Compound & Symmetry & System & Method & Remark & Result \\
\hline
AgNiSn & F$\bar{4}$3m, No. 216 & - & PET-OMat-S (machine-learned potential) & - & VRH shear modulus G 24.18 GPa; aggregate Young's modulus Y (VRH) 66.80 GPa; elastic constant C$_{11}$ 128.4 GPa; elastic constant C$_{12}$ 76.15 GPa; elastic constant C$_{44}$ 22.98 GPa; VRH Poisson's ratio 0.381 \\
C26H12Te8 & P-1 & - & DD-RSH-CAM & - & calculated E$_g$ 2.2 eV \\
ordered In$_{0.25}$Al$_{0.75}$Sb$_{0.75}$As$_{0.25}$ & P3m1, No. 156 & +2% biaxial strain in the (11-20) plane, other dimensions held & MS-B86bl & - & strain energy E$_s$ 8.638 meV atom⁻¹; mean biaxial stress (tension positive) 2.294 GPa \\
LaScPtNiZn$_4$ & Amm2, No. 38 & - & HSE06 hybrid DFT & - & atomic volume 18 Å3/atom \\
TiSnTeS$_3$ & - & 2D sheet & GGA-PBEsol & doubtful & WF 5.6 eV \\
In$_5$N$_2$As$_2$Sb & R3m, No. 160 & +1% uniaxial strain along [0001] & GGA-PBEsol & - & atomic volume 24 Å3/atom \\
Ag$_2$CdSnTe$_4$ & I$\bar{4}$2m, No. 121 & +2% uniaxial strain along [001] & r2SCAN meta-GGA & - & a 6.403 Å; unit-cell parameter c 13.29 Å; ρ 5.835 g/cm^3; mean distance to the closest neighbouring atom 2.797 Å; shortest bond length from Ag to its first coordination sphere 2.785 Å; maximum first-shell bond length around silver 2.785 Å \\
LaZrNO$_2$ & Imma, No. 74 & - & r2SCAN meta-GGA & - & ρ 6.487 g/cm^3; mean distance to the closest neighbouring atom 2.167 Å; a 5.786 Å; b-axis length 8.380 Å; unit-cell parameter c 5.831 Å; minimum distance from Zr to any other atom 2.107 Å \\